Computed values

Crystal; Space group; System; Method; Remark; Smallest-magnitude principal value of the ²⁹Si hyperfine tensor [MHz]; ²⁹Si principal hyperfine coupling constant (intermediate in magnitude) [MHz]; ²⁹Si principal hyperfine coupling constant of largest magnitude [MHz]
Si-I; -; Se_Si-B_Si pair, charge 0, spin 1/2, about Cs symmetry, nucleus: Si with 4 Si at 2.36 to 2.37 Å, 8.09 Å from the atom with the most spin; HSE; "probably depends on the cell's size; the isotropic part lacks core polarization"; -13.7; -13.7; -14.8
3C-SiC; F-43m; interstitial Si, 3C polytype, charge +3, spin 1/2, about C3v symmetry, nucleus: Si with 4 C at 1.82 to 1.83 Å and 6 Si at 2.38 to 2.40 Å, part of the defect and with the most spin; HSE; "the cell is far too small for this state; the isotropic part lacks core polarization"; -0.23; -0.23; -7.24
β-Si3N4; -; Mg_Si-C_N pair, charge 0, spin 1/2, on the N site with 3 Si at a mean 1.73 Å, about C1 symmetry, nucleus: Si with 4 N at 1.71 to 1.89 Å, 2.68 Å from the atom with the most spin; HSE; the isotropic part lacks core polarization; -16.0; -16.3; -22.4
hafnon (HfSiO4); -; Co_Hf defect, charge -2, spin 3/2, about Cs symmetry, nucleus: Si with 4 O at 1.60 to 1.63 Å, 3.49 Å from the atom with the most spin; HSE; the isotropic part lacks core polarization; -2.42; -2.56; -4.08
sinoite (Si2N2O); -; Ni_Si defect, charge +1, spin 5/2, about C1 symmetry, nucleus: Si with 1 O at 1.61 Å and 3 N at 1.71 to 1.75 Å, 3.04 Å from the atom with the most spin, mean of 2 alike; HSE; the isotropic part lacks core polarization; 4.31; 4.90; 5.25